{"compound": "NiCuZn", "space_group": "#15", "method": "r2SCAN", "C11 [GPa]": 276, "C12 [GPa]": 131, "C13 [GPa]": 90.9, "C22 [GPa]": 262, "C23 [GPa]": 105, "C33 [GPa]": 292}